Simulation summary

Q: What does r²SCAN+rVV10 give for the reaction La-O + H2S → La-SH + H-O of one molecule with one La-O bond in vitreous La2Si2O7 (at one 2.51 Å bond picked as typical, with the attacked La bonded to 8 O, and the leaving O to 1 Si and 3 La at angles of 103°, 106° and 118° to the bond) (remark: this method missed its lab check on reaction energies; a learned potential made the glass; other bonds change too; the search is unsure in glasses with a metal; the molecule splits at another bond first; the attacked bond doesn't fully break; counted from a lower form of the glass)?
A: The free energy change of the reaction at 25 °C with every gaseous species at 1 bar is 1.34 eV, the free energy change of the reaction at 400 °C with every gaseous species at 1 bar is 1.98 eV and the free energy change of the reaction at 900 °C with every gaseous species at 1 bar is 2.80 eV.

Q: What does r²SCAN+rVV10 give for the reaction In-O + H2 → In-H + H-O of one molecule with one In-O bond in vitreous InGaZnO4 (at one 2.19 Å bond picked as typical, with the attacked In bonded to 6 O, and the leaving O to 4 In at angles of 108°, 112° and 139° to the bond) (remark: this method missed its lab check on reaction energies; a learned potential made the glass; other bonds change too; the search is unsure in glasses with a metal; reducing the cations instead may be far more favourable)?
A: The free energy change of the reaction at 25 °C with every gaseous species at 1 bar is 1.83 eV, the free energy change of the reaction at 400 °C with every gaseous species at 1 bar is 2.33 eV and the free energy change of the reaction at 900 °C with every gaseous species at 1 bar is 3.01 eV.

Q: What does r²SCAN+rVV10 give for the reaction C=C + HCl → C(Cl)-CH of one molecule with one C=C bond in amorphous C96H54 (a-C:H, [H] = 36 at.%) (at one 1.32 Å bond picked as typical, with the attacked C bonded to 3 C, and the double bond's other C to 3 C at angles of 116° and 126° to the bond) (remark: this method missed its lab check on reaction energies; the glass is a bond-switching model)?
A: The free energy change of the reaction at 25 °C with every gaseous species at 1 bar is 2.26 eV, the free energy change of the reaction at 400 °C with every gaseous species at 1 bar is 2.90 eV and the free energy change of the reaction at 900 °C with every gaseous species at 1 bar is 3.73 eV.

Task: estimate the r²SCAN+rVV10 result for the reaction B-O + H2S → B-SH + H-O of one molecule with one B-O bond in B/P co-doped amorphous silica (3 B and 2 P per 14 Si, Si28B6P4O75 supercell) (at one 1.35 Å bond picked as typical, with the attacked B bonded to 3 O, and the leaving O to 1 B and 1 Si at an angle of 142° to the bond) (remark: this method missed its lab check on reaction energies; the glass is a bond-switching model).
Answer: free energy change of the reaction at 25 °C with every gaseous species at 1 bar 1.49 eV, free energy change of the reaction at 400 °C with every gaseous species at 1 bar 2.11 eV and free energy change of the reaction at 900 °C with every gaseous species at 1 bar 2.89 eV